DFT results

According to rev-vdW-DF2 with HSE06 band edges, interstitial Ta in zinc-blende ZnSe (F-43m) (with the pure elements as reservoirs) (remark: a lower state may be missing; not checked against measurements) has a defect formation energy with EF halfway between the VBM and CBM of 3.85 eV and a q minimizing the formation energy E_f(q) at EF = Eg/2 above the VBM of 2 e. According to r²SCAN with HSE06 band edges, a Pt atom occupying a C lattice site in 3C-silicon carbide (F-43m, #216) (μi = μi(pure element) for every species) (remark: not converged with the cell's size; not checked against measurements) has a defect formation energy with EF halfway between the VBM and CBM of 2.87 eV and a q minimizing the formation energy E_f(q) at EF = Eg/2 above the VBM of 2 e. At the r²SCAN+rVV10 with HSE06 band edges level, Cl in an interstitial position in 3R-molybdenum disulfide (μi = μi(pure element) for every species) (remark: a lower state may be missing; not converged with the cell's size; not checked against measurements) shows a defect formation energy with EF halfway between the VBM and CBM of 2.93 eV and a q minimizing the formation energy E_f(q) at EF = Eg/2 above the VBM of 1 e. At the r²SCAN with HSE06 band edges level, interstitial F in rutile SnO2 (P42/mnm) (with the pure elements as reservoirs) (remark: a lower state may be missing; the guest may have taken a host atom's site; not checked against measurements) shows a defect formation energy with EF halfway between the VBM and CBM of 0.51 eV and a q minimizing the formation energy E_f(q) at EF = Eg/2 above the VBM of 1 e. At the rev-vdW-DF2 with HSE06 band edges level, Sn on Ge's site in α-GeSe (Pnma) (with the pure elements as reservoirs) (remark: not checked against measurements) shows a defect formation energy with EF halfway between the VBM and CBM of -0.34 eV and a q minimizing the formation energy E_f(q) at EF = Eg/2 above the VBM of 0.00 e. According to r²SCAN with HSE06 band edges, Cr in an interstitial position in cubic ceria (μi = μi(pure element) for every species) (remark: a lower state may be missing; not checked against measurements) has a defect formation energy with EF halfway between the VBM and CBM of -0.86 eV and a q minimizing the formation energy E_f(q) at EF = Eg/2 above the VBM of 3 e. At the rev-vdW-DF2 with HSE06 band edges level, Rh on C's site in C (Fd-3m) (with the pure elements as reservoirs) (remark: not converged with the cell's size; not checked against measurements) shows a defect formation energy with EF halfway between the VBM and CBM of 9.90 eV and a q minimizing the formation energy E_f(q) at EF = Eg/2 above the VBM of 1 e. According to HSE06, a Pb atom occupying an Al lattice site in CuAu-ordered GaAlAs₂ (P-4m2, #115) (chemically ordered alloy, elemental reservoirs (Δμi = 0 for all species)) (remark: not checked against measurements) has a defect formation energy with EF halfway between the VBM and CBM of 2.07 eV, a q minimizing the formation energy E_f(q) at EF = Eg/2 above the VBM of 1 e, an E_form at the VBM (q = +1) of 1.15 eV, an E_form at the VBM (q = 0) of 2.63 eV and an E_form at the VBM (q = -1) of 4.43 eV. According to HSE06, interstitial O in Al7BN8 (Cm) (an ordered alloy, with the pure elements as reservoirs) (remark: a lower state may be missing; the guest may have taken a host atom's site; not checked against measurements) has a defect formation energy with EF halfway between the VBM and CBM of -1.45 eV, a q minimizing the formation energy E_f(q) at EF = Eg/2 above the VBM of 0.00 e, an E_form at the VBM (q = +2) of -4.20 eV, an E_form at the VBM (q = +1) of -3.22 eV and an E_form at the VBM (q = 0) of -1.45 eV. According to HSE06, Co in an interstitial position in zinc-blende boron phosphide (F-43m, #216) (μi = μi(pure element) for every species) (remark: a lower state may be missing; a hybrid suits this metal reservoir poorly; not checked against measurements) has a defect formation energy with EF halfway between the VBM and CBM of 2.98 eV, a q minimizing the formation energy E_f(q) at EF = Eg/2 above the VBM of 1 e, an E_form at the VBM (q = +1) of 2.00 eV, an E_form at the VBM (q = 0) of 3.17 eV and an E_form at the VBM (q = -1) of 5.03 eV. According to HSE06, an As atom occupying a Hf lattice site in orthorhombic hafnium oxide (HfO₂) (Pca2₁, #29) (μi = μi(pure element) for every species) (remark: a hybrid suits this metal reservoir poorly; not checked against measurements) has a defect formation energy with EF halfway between the VBM and CBM of 8.19 eV, a q minimizing the formation energy E_f(q) at EF = Eg/2 above the VBM of -1 e, an E_form at the VBM (q = +1) of 6.13 eV and an E_form at the VBM (q = -1) of 11.22 eV. At the HSE06 level, a Mo atom occupying an In lattice site in wurtzite indium nitride (μi = μi(pure element) for every species) (remark: an unsure finite-size correction; a hybrid suits this metal reservoir poorly; not checked against measurements) shows a defect formation energy with EF halfway between the VBM and CBM of -2.84 eV, a q minimizing the formation energy E_f(q) at EF = Eg/2 above the VBM of 3 e and an E_form at the VBM (q = +3) of -3.86 eV.